Simulation summary

r2SCAN shifted to the HSE06 gap run on cubic antiperovskite ClNa₃O finished: E_onset (direct absorption, α = 10/μm) = 4.90 eV, direct-transition absorption coefficient α(589 nm) = 0.00 per μm, ideal PCE at 0.5 μm absorber thickness (direct transitions only) = 0.9 %